Computed values

[PET-MAD-S 1.6 (machine-learned potential)] Ge2Sc2Te5 (Cm): formation energy = -0.8 eV/atom
[MACE-MPA-0 (machine-learned potential)] Hf2Ta3 (C2/m, #12): formation energy = 0.1 eV/atom
[DFT-PBEsol] Mg2AgSn2 (I4_1/amd, #141): formation energy = -0.1 eV/atom
[PET-OMAD-S (machine-learned potential)] Si2SnGe (Pm): formation energy = 0.1 eV/atom
[DFT-r2SCAN] orthorhombic NiGe (Pnma) (remark: doubtful: it includes the strain energy of another functional's geometry): formation energy = -0.3 eV/atom
[PBE+D2] ZrTiSe4 (P2/m) (remark: doubtful: it includes the strain energy of another functional's geometry): formation energy = -1.2 eV/atom